First-principles data

- rutile HfO2 [P42/mnm], (001) surface, 8.0 Å film: r2SCAN ionization energy 5.4 eV
- Co2PtNi2Al5 [#99], neutral Al vacancy (next to 4 Co and 4 Ni), simulation box of 40 atoms: r2SCAN mean outward shift of the defect site's first shell of neighbours -0.037 Å, largest shift of a host atom 0.069 Å
- Mn3Ga2Al(100) surface [#65], 3.8 Å thick film: r2SCAN work function 4.3 eV
- Rb2IrO2F4(110) surface [#12], 20.7 Å thick film: PBEsol surface energy 0.2 J/m2
- V7Sn(100) surface [#139], 6.4 Å thick film: LDA density of states within about 0.2 eV of the Fermi level 1.618 states/eV per atom
- ordered Zr0.5Ti0.5S2 [#12], Br-for-S substitution (next to 2 Ti and 1 Zr), 1 out of 24: r²SCAN+D3(BJ) computed widest gap near the Fermi level 0.719 eV, computed gap between filled and empty levels 0.000 eV
- Zr3Ir [C2]: r2SCAN density of states within about 0.4 eV of the Fermi level 1.087 states/eV per atom
- Pd3Zn2Al2(0001) surface [#166], 20.4 Å thick film: WC computed band gap 0.0 eV
- cubic perovskite strontium ferrate(IV), N-for-O substitution, 1 out of 24: r²SCAN-L density of states within about 0.4 eV of the Fermi level 0.264 states/eV per atom, spin polarisation near the Fermi level -28.70 %, net spin moment of the cell 28.21 μB, largest spin moment on one atom 2.884 μB
- CoCuInBi [#31]: PBEsol computed band gap 0.0 eV
- ordered W0.8Mo0.2GeSi [#8], neutral Ge vacancy (next to 2 Ge, 3 Si and 5 W), 30-atom simulation cell, with respect to the elemental phases: MACE-MPA-0 (machine-learned potential) defect formation energy 1.0 eV
- Zr4InC2S [P-6m2], (11-20) surface, 6.7 Å film: PBEsol work function 3.2 eV
- Pd3Se2 [#63]: MACE-MPA-0 (machine-learned potential) shear modulus (Hill average) 18.12 GPa, Young's modulus (Hill average) 51.16 GPa, Poisson's ratio (Hill average) 0.412, longitudinal speed of sound in a polycrystal 3.654 km/s, transverse speed of sound in a polycrystal 1.415 km/s, elastic Debye temperature 183.9 K
- YSc2O4 [#63], neutral O vacancy (next to 4 Sc), 42-atom simulation cell, with respect to the elemental phases: r²SCAN+D3(BJ)-ATM (remark: doubtful: it includes the strain energy of another functional's geometry) defect formation energy 6.8 eV
- Ta7Mo, (100)-oriented film, roughly 9 Å in thickness, a {110} face of the cubic parent, outermost molybdenum substituted with tungsten: PBEsol mean distance to the nearest neighbour 2.726 Å, height between the outermost atoms 6.902 Å, distance from a replaced site to the nearest atom of the rest of the film 2.692 Å
- beta-trilithium tantalate, Nb-for-Ta substitution, 1 out of 4: r²SCAN+D3(BJ)-ATM substitution energy 0.7 eV
- Cu2SnTe3 [Imm2], (010) surface, 19.3 Å film: HSE06 (remark: doubtful) electron affinity 4.5 eV
- FeCo5Al4 [P4/mmm], (110) surface, 6.0 Å film: PBEsol surface energy 2.5 J/m2
- Be3ZnTe4 [#215]: HSE06 volume 24 Å³/atom
- Nb5W3(110) surface [#123], 9.1 Å thick film: HSE06 density of states within about 0.2 eV of the Fermi level 0.758 states/eV per atom
- orthorhombic silicon(IV) selenide [#72]: BEEF-vdW (remark: doubtful: it relaxed to a cell whose proportions differ from the given one's by over 8%) computed widest gap near the Fermi level 2.071 eV, computed gap between filled and empty levels 2.071 eV; vs measured: SiSe2 (phase not stated): band gap = 2.4 eV
- Ti2CrIr [Fm-3m]: r²SCAN+rVV10 (remark: doubtful: it includes the strain energy of another functional's geometry) energy of formation -0.6 eV/atom
- TiMoTe4 [#164], Se-for-Te substitution (site 1 of 4), 1 out of 24: r²SCAN+rVV10 substitution energy -0.8 eV
- L12 Ag3In: r2SCAN density of states within about 0.2 eV of the Fermi level 0.285 states/eV per atom, mean Fermi velocity 13.07 10⁵ m/s
- TiPd2 [I4/mmm]: optB88-vdW density of states within about 0.4 eV of the Fermi level 0.640 states/eV per atom
- ThSi2-type yttrium disilicide, As-for-Si substitution, 1 out of 20: HSE06 density of states within about 0.4 eV of the Fermi level 0.329 states/eV per atom
- D019 WIr3 [#194], Mn-for-W substitution, 16.7% Mn substitution: r2SCAN lattice constant a 5.499 Å, lattice constant c 4.399 Å, mean distance from the doped site to its 12 nearest neighbours 2.750 Å, change in volume per atom -0.294 %
- CoNi2Sn4(110) surface [#12], 3.8 Å thick film: HSE06 (remark: doubtful: it includes the strain energy of another functional's geometry) surface energy 0.8 J/m2
- TiTa2NbC4 [#123]: HSE06 density of states within about 0.4 eV of the Fermi level 0.261 states/eV per atom
- BaAuAl6 [P4/mmm], neutral Al interstitial, 32-atom cell, from the pure elements: PET-OMAD-S (machine-learned potential) defect formation energy 1.0 eV
- BaInP [#62], Se-for-P substitution, 1 out of 8: r2SCAN substitution energy -0.7 eV
- Au4Sn3 [#220], Bi-for-Sn substitution, 1 out of 12: TM density of states within about 0.4 eV of the Fermi level 0.371 states/eV per atom